Calculated properties

crystal; system; functional; remark; result
vapor-phase conversion of PtCl2(CO) into Pt(NH2)2Cl2(CO) via N2H4 oxidative addition; -; ωB97X-D3(BJ); -; "N-N distance (broken bond, in the product) 3.27 Å; N-N Mayer bond order (broken bond, in the product) 0.11; Pt-N distance (shorter new bond in the product) 1.90 Å; Pt-N Mayer bond order (shorter new bond in the product) 1.07; Pt-N distance (longer new bond in the product) 2.02 Å; Pt-N Mayer bond order (longer new bond in the product) 0.93"
the transition state of the gas-phase oxidative addition Ir(acac)(CO)2 + N2H4 → Ir(acac)(NH2)2(CO)2; "singlet path; acac: acetylacetonate"; ωB97X-D3(BJ); spin-contaminated; "N-N distance (breaking bond) 2.06 Å; N-N Mayer bond order (breaking bond) 0.55; Ir-N distance (shorter forming bond) 1.99 Å; Ir-N Mayer bond order (shorter forming bond) 0.82; Ir-N distance (longer forming bond) 2.22 Å; Ir-N Mayer bond order (longer forming bond) 0.51"